The point defect Si_Pt in cubic intermetallic PtIn2 (Fm-3m) (6.25% Si) was studied in DFT (r2SCAN), where its a-axis length equals 6.412 Å, its avg. dopant–NN distance (8 neighbors) equals 2.843 Å and its relative change in mean atomic volume equals 0.372 %. Within r2SCAN+rVV10, Sb substituting for S (next to 3 Mo) in MoTaS4 (P-6m2) (1 in 16) is found to have an a-axis length of 3.274 Å, a length of lattice vector c of 12.37 Å, an avg. dopant–NN distance (3 neighbors) of 2.768 Å and a relative change in mean atomic volume of 1.517 %. The point defect Ag_Mg in rock-salt MgSe (1 in 27) was studied in DFT (r2SCAN), where its a-axis length equals 5.477 Å, its avg. dopant–NN distance (6 neighbors) equals 2.784 Å and its relative change in mean atomic volume equals 0.242 %. A (110) film of TaOsSb (about 13 Å thick (on the ordered crystal's own axes)) was studied in DFT (PBEsol), where its a-axis length equals 4.360 Å, its length of lattice vector b equals 6.166 Å, its mean nearest-neighbor separation equals 2.606 Å and its out-of-plane distance between the outermost atoms equals 11.36 Å.